Fe3Pt2Ni3 (#99), Cu substituting for Fe (next to 6 Fe, 2 Ni and 4 Pt), 1 in 12; DFT-r2SCAN; ΔE_sub: 0.4 eV
FePd3 (C2/m), Cd substituting for Pd (site 3 of 3), 1 in 24; PET-OMat-S (machine-learned potential); ΔE_sub: -0.1 eV
YInO3 (P63cm), Si substituting for O (site 3 of 4), 1 in 18; rMS-RPBEl (remark: doubtful: it includes the strain energy of another functional's geometry); ΔE_sub: 7.9 eV
Ca2TiRh4As3 (P-4m2), P substituting for As (4-fold site), 1 in 9; DFT-PBEsol; ΔE_sub: -0.4 eV
InTe (Fm-3m), Bi substituting for In, 1 in 16; DFT-r2SCAN (remark: doubtful); ΔE_sub: 0.6 eV
Cu2CdSiSe4 (#31), As substituting for Cu, 1 in 8; SG4; ΔE_sub: 2.0 eV
Bi2Ge3O9 (#176), Ir substituting for Ge, 1 in 6; DFT-HSE06 (remark: doubtful: two programs disagree under PBEsol); ΔE_sub: 5.1 eV
TiCoNi6 (P4/mmm), Cu substituting for Ni (site 2 of 2), 1 in 24; PET-OMat-S (machine-learned potential); ΔE_sub: 0.3 eV